DFT results

## decomposition of adsorbed SiF2I to adsorbed SiFI and adsorbed F on silicon-terminated HfSi(210) (indexed with b < c < a)
rev-vdW-DF2 results
F-Si bond length in the transition state (breaking bond): 2.52 Å
ν‡ (magnitude of the imaginary frequency, fixed slab): 118 cm⁻¹
net charge on the adsorbate at the saddle point (Bader partitioning): -0.95 e
ΔE_ZPE‡ for the forward reaction: -0.02 eV